First-principles data

crystal, symmetry, method, GH [GPa], Young's modulus E in the Hill approximation [GPa], C11 [GPa], C12 [GPa], C44 [GPa], ν_VRH
IrGe, P2₁3, MACE-MPA-0 (machine-learned potential), 48.46, 135.2, 283.4, 179.0, 46.10, 0.395